First-principles data

orthorhombic cadmium aluminum oxide CdAl2O4 (Pnma, orthorhombic); r2SCAN (remark: without LO-TO splitting); ω_max(Γ) 770 cm^-1
orthorhombic CuSbS (Pnma, orthorhombic); r2SCAN (remark: doubtful: the gap is so narrow that the bands may be crossed or inverted); theoretical band gap Eg 0.0 eV
BaAg4As2 (R-3m); LDA; formation energy from the elements -0.3 eV/atom
orthorhombic ordered In0.8Ga0.2As0.2Sb0.8 (Imm2, orthorhombic), at 4.5 GPa; PET-OMat-S (machine-learned potential); volume 31 Å^3/atom
tetragonal ordered Ta1.5Nb0.5Mo (P4/mmm, tetragonal); vdW-DF-cx; formation energy from the elements -0.1 eV/atom
In2AlGaSe4 (Cm); LDA (remark: doubtful: it includes the strain energy of another functional's geometry); formation energy from the elements -0.5 eV/atom
tetragonal TiPtNi2 intermetallic (P4/mmm, tetragonal); HSE06; theoretical band gap Eg 0.0 eV
tetragonal ZrIr2Ni intermetallic (P4/mmm, tetragonal); PBEsol; room-temperature resistivity 12 μΩ cm